Calculated properties

[r2SCAN with semicore states] amorphous mixed oxide of indium, gallium and zinc in the atomic proportions 1:3:2, O atom (bonded to 2 Ga and 2 Zn at 1.86 to 2.18 Å), quenched sample no. 6, free of defects (remark: such values missed their lab check; a learned potential made the glass): ¹⁷O quadrupolar coupling constant C_Q = -2.80 MHz